C2H4 on NH2/H-terminated Si(100)-(2×1), one of each per dimer, with the NH2 groups all on one side of the dimer row, 0.85 intact molecules per nm²
functional: r2SCAN+rVV10
remark: at best metastable, as a reacted form is lower in r2SCAN+rVV10
nearest nonbonded approach of adsorbate C to surface H: 2.68 Å
largest change in C–H bond distance upon adsorption: 0.003 Å
largest C-C bond length change upon adsorption: 0.001 Å

CO adsorbed on α-cristobalite SiO2(101) with a mixed termination of 2.4 trimethylsiloxy and 2.4 OH nm⁻², 0.61 intact molecules per nm²
functional: r2SCAN+rVV10
remark: one of several forms of this termination
nearest nonbonded approach of adsorbate C to surface H: 2.12 Å
largest change in C–O bond distance upon adsorption: -0.001 Å

hexafluoroacetylacetone (enol) adsorbed on 4H-SiC(0001), with one H on each top Si atom, 1.02 intact molecules per nm²
functional: r2SCAN+rVV10
nearest nonbonded approach of adsorbate C to surface H: 2.77 Å